## Nb₃Ag₂O₇F₃ [P2₁], (100) face
band alignment in G0W0 (on r2SCAN's bands) results
G₀W₀ ionisation potential (IP): 9.34 eV
depth of the G0W0 quasiparticle conduction band edge below the vacuum level: 6.09 eV